| Compound | Space group | Case | Functional | Density of states within about 0.2 eV of the Fermi level [states/eV per atom] | Spin polarisation near the Fermi level [%] | Largest spin moment on one atom [μB] |
|---|---|---|---|---|---|---|
| Fe2Co5Ni2Si | P4/mmm | (110) surface, 3.5 Å film | PBEsol | 1.228 | -58.17 | 2.786 |